Computed values

[r2SCAN+rVV10] In4SeS5 (space group P3m1): volume = 25 Å³/atom
[r2SCAN meta-GGA] Ti6N5 (space group C2/m): bulk modulus = 247 GPa